Simulation summary

Compound & Space group & Method & Result \\
\hline
La8Ge5As & I-4, #82 & r²SCAN & volume 29 Å³ per atom \\
CsAgNiF5 & Imma, #74 & r2SCAN+U & Curie temperature 120 K; mean field temperature 202 K; Curie Weiss temperature -217 K; magnon bandwidth 107 meV; spin wave stiffness 405 meV Å²; exchange stiffness 1.2 pJ/m \\